A neutral Ir vacancy (site 2 of 7) in Fe3Ir13 [Amm2] (32-atom cell) was studied in DFT-r2SCAN (remark: doubtful), where its total spin magnetic moment of the cell equals 19.29 μ_B.
Within DFT-r2SCAN, the Eu_K defect in rhombohedral KNbO3 (site fraction 1/9) (remark: doubtful) is found to have a total spin magnetic moment of the cell of 6.445 μ_B and a highest spin moment of any atom of 6.356 μ_B.
Within DFT-PBEsol, the F_O defect (5-fold site) in Na2AuCoO4 [Amm2, no. 38] (site fraction 1/16) (remark: not the ground state) is found to have a total spin magnetic moment of the cell of 9 μ_B and a highest spin moment of any atom of 2.300 μ_B.
The Cu_Mn^0 defect in Cu2MnGaSe4 [I-42m, no. 121] (32-atom host supercell) was studied in DFT-HSE06, where its total spin magnetic moment of the cell equals 10 μ_B and its highest spin moment of any atom equals 4.316 μ_B.
Within DFT-PBEsol, the Ta_Lu defect in β-Lu2Si2O7 (25% Ta doping) is found to have a total spin magnetic moment of the cell of 2 μ_B and a highest spin moment of any atom of 0.939 μ_B.
Within r2SCAN+D3(BJ), a neutral Se-on-Ga antisite (site 4 of 4) in Ga4Se3S [C2/m] (32-atom cell) is found to have a total spin magnetic moment of the cell of 1 μ_B and a highest spin moment of any atom of 0.379 μ_B.
The Gd_Y defect (14-fold site) in La2Y2O [P4/mmm, no. 123] (site fraction 1/12) was studied in HISS, where its total spin magnetic moment of the cell equals 7.287 μ_B and its highest spin moment of any atom equals 7.142 μ_B.
The Mo_Si defect in pyrite-type SiN2 (site fraction 1/16) was studied in PBEsol+SOC, where its total spin magnetic moment of the cell equals 1.996 μ_B, its highest spin moment of any atom equals 1.628 μ_B and its maximum absolute m_orb over all atomic sites equals 0.024 μ_B.
The Au_W defect in α-WO3 [P4/ncc, no. 130] (site fraction 1/8) was studied in r2SCAN+rVV10, where its total spin magnetic moment of the cell equals 1 μ_B and its highest spin moment of any atom equals 0.570 μ_B.
The Fe_Se defect (site 2 of 2) in γ-GaSe [R3m, no. 160] (site fraction 1/14) was studied in rVV10 (remark: doubtful: the moment doesn't fit the electron count, so bands are partly filled on this k-mesh), where its total spin magnetic moment of the cell equals 2.598 μ_B and its highest spin moment of any atom equals 2.703 μ_B.
Within DFT-HSE06, Cu substituting for Mn (5-fold site) in Mn4N3 [I4/mmm] (1 in 20) is found to have a total spin magnetic moment of the cell of 2.804 μ_B and a highest spin moment of any atom of 3.757 μ_B.
The F_O defect (5-fold site) in Li2SrTa2O7 [I4/mmm, no. 139] (site fraction 1/14) was studied in DFT-r2SCAN (remark: doubtful), where its total spin magnetic moment of the cell equals 0.250 μ_B and its highest spin moment of any atom equals 0.037 μ_B.
Within DFT-r2SCAN, the Tl_Hg defect in Mg3HgZn2Te6 [P3m1, no. 156] (site fraction 1/4) (remark: doubtful: the moment doesn't fit the electron count, so bands are partly filled on this k-mesh) is found to have a total spin magnetic moment of the cell of 0.557 μ_B and a highest spin moment of any atom of 0.102 μ_B.
N substituting for O in FeVO4 [I-4m2] (1 in 16) was studied in DFT-PBEsol, where its total spin magnetic moment of the cell equals 1 μ_B and its highest spin moment of any atom equals 3.484 μ_B.
The v_Sn^0 defect in SnGeSi4N8 [I-4, no. 82] (56-atom host supercell) was studied in AM05, where its total spin magnetic moment of the cell equals 4.001 μ_B and its highest spin moment of any atom equals 0.457 μ_B.
Within DFT-PBEsol, the v_Al^0 defect in YAlO3 [R-3c, no. 167] (40-atom host supercell) (remark: doubtful: the moment doesn't fit the electron count, so bands are partly filled on this k-mesh) is found to have a total spin magnetic moment of the cell of 2.871 μ_B and a highest spin moment of any atom of 0.231 μ_B.